Formula; Symmetry; Case; expt.; Theory; Remark; Result
Ag3AuCu2Sn2 intermetallic; Amm2; under 15 GPa pressure; -; GGA-PBEsol; -; electronic density of states near the Fermi level (within about 0.2 eV) 0.250 states/eV per atom
cobalt silicide (Co7Si4); P-6m2; without spin polarization; -; r²SCAN; doubtful: the average over energy may be far from the value at the Fermi level itself, and can even change the other way; electronic density of states near the Fermi level (within about 0.4 eV) 0.989 states/eV per atom
zirconium titanium nitride (ZrTi3N4); C2/m; under uniaxial strain of +1.5% in the [001] direction; -; LDA; -; cell volume per atom 9.8 Å3/atom
zinc-blende CdS; F-43m; under 4 GPa pressure; CdS (sphalerite, F-43m) at ambient pressure: band gap 2.4 eV; PBE0; -; theoretical Eg^dir 2.751 eV